{"formula": "Ti3Nb2V2N7", "sg": "R3m", "case": "at 5 GPa", "xc": "DFT (r2SCAN)", "lattice constant a [Å]": 2.982, "cell parameter along the c axis [Å]": 51.66, "volumetric mass density [g/cm³]": 6.628, "average distance from each atom to its closest neighbor [Å]": 2.097, "shortest bond length from Nb to its first coordination sphere [Å]": 2.184, "longest Nb–neighbour distance in the first coordination sphere [Å]": 2.201}